Calculated properties

Calculations on a silicon-for-arsenic substitution (site 3 of 6) in ordered Ga0.5Al1.5BAs3 (P3m1) (1 in 24) with DFT (PBEsol) yield a substitution energy of 1.77 eV. Calculations on an arsenic-for-antimony substitution in A15 V3Sb (1 in 8) with r2SCAN+D3(BJ)+SOC yield a substitution energy of -0.85 eV.